First-principles data

Formula, Space group, Case, expt., Functional, Result
Ni4Mo, "I4/m, #87", "(001) surface plane, 7.0 Å slab", -, PBEsol, average distance from each atom to its closest neighbor 2.423 Å; extent of the slab's atomic coordinates along the surface normal 5.157 Å; shortest interatomic distance d_min 2.420 Å
PtK2Cl4, "P4/mmm, #123", "substitutional antimony on the platinum site (SbPt), sublattice concentration 1/4", -, PBE0@PBE, computed widest DOS gap near the Fermi level E_F 2.378 eV; computed energy gap between occupied and unoccupied states 2.378 eV; net spin magnetic moment per cell 1 Bohr magnetons; largest atomic spin magnetic moment 0.298 Bohr magnetons
RuMo, "P-6m2, #187", "(11-20) surface plane, 4.1 Å slab", -, optB88-vdW, E_vac − E_F 4.08 eV
body-centered cubic Nb, -, "(110) surface plane, 7.0 Å slab", "work function = 4.33 eV ((110) face, photoelectric)", revPBE, E_vac − E_F 4.44 eV